Computed values

The band of the O-H stretch of hydrogen-bonded OH bonded to Si (the higher in wavenumber of 2 such; one mode per cell) at the reacting site after the step O-H* + Si(nPr)(OMe)3 → O-Si(OMe)3* + C3H8 on amorphous SiO2 with 4.1 OH per nm² (1.5 nm² cell) was studied in r²SCAN+rVV10 (remark: not checked against measurements; one small patch, and a learned potential made the glass; the product may have lower forms), where its infrared intensity (per cell, field normal to the surface) equals 4.1 km/mol.

Within r²SCAN+rVV10, the band of the symmetric N-C stretch of CH3 bonded to N (mixed with the rock of CH3 bonded to N; Si-N stretch of N bonded to two C and Si; one mode per cell) at the reacting site after the step SiMe3(NMe2) → SiMe3* + NMe2* on clean β-Si3N4(0001) surface (supercell cross-section 1.5 nm²) (remark: not checked against measurements; the product may have lower forms) is found to have an infrared intensity (per cell, field normal to the surface) of 37 km/mol.